Simulation summary

Calculations on a neutral Ge-site vacancy (V(Ge)) in GeSbZr (P4/nmm) (24-atom cell, from the pure elements) with PET-OMAD-S (machine-learned potential) yield an E_form of 2.29 eV.
With PET-OMat-S (machine-learned potential), we obtain for a neutral Se self-interstitial (Seᵢ) in Cd₄S₃Se₃Zn₂ (P3m1) (36-atom cell, from the pure elements) an E_form of 1.43 eV.
With MACE-MPA-0 (machine-learned potential), we obtain for a neutral Zn-site vacancy (V(Zn)) (site 2 of 5) in Cd₂O₇Zn₅ (R3m) (42-atom cell, from the pure elements) an E_form of 5.15 eV.
Calculations on a neutral Y-site vacancy (V(Y)) in SeY (I4/mmm) (under -2% of biaxial strain in the (001) plane, 32-atom cell, Y-rich) with DFT (LDA) (remark: doubtful: it includes the strain energy of another functional's geometry) yield an E_form of 1.08 eV.
Calculations on a neutral Ga-site vacancy (V(Ga)) in GaInN₃Sc (Imm2) (under -2.4% of biaxial strain in the (001) plane ({001} on the underlying tetragonal axes), 30-atom cell, from the pure elements) with DFT-PBEsol yield an E_form of 7.47 eV.
With r2SCAN+D3(BJ), we obtain for a neutral Cd-site vacancy (V(Cd)) (site 5 of 5) in Cd₅Mg₃Se₂Te₆ (R3m) (48-atom cell, from the pure elements) (remark: doubtful: it includes the strain energy of another functional's geometry) an E_form of 3.53 eV.
Calculations on a neutral Fe interstitial in Fe (I4/mmm) (32-atom cell, from the pure elements) with DFT-PBE (remark: doubtful) yield an E_form of 4.13 eV.
Calculations on a neutral H interstitial (Hᵢ) in NbP₂Ta (Cm) (36-atom cell, from the pure elements) with PET-OMAD-S (machine-learned potential) yield an E_form of -0.08 eV.